Ti2Pt8Si [Immm]; r2SCAN meta-GGA; resistivity times mean free path along worst axis: 73.6 ×10⁻¹⁶ Ω m²
orthorhombic intermetallic Pt3Cu [Cmmm]; r2SCAN meta-GGA; resistivity times mean free path along worst axis: 7.41 ×10⁻¹⁶ Ω m²
orthorhombic intermetallic Mg3PdIn2 [Cmmm]; r2SCAN meta-GGA; resistivity times mean free path along worst axis: 14.9 ×10⁻¹⁶ Ω m²
La2MgAu3Ga4 [P-4m2]; r2SCAN meta-GGA; resistivity times mean free path along worst axis: 20.3 ×10⁻¹⁶ Ω m²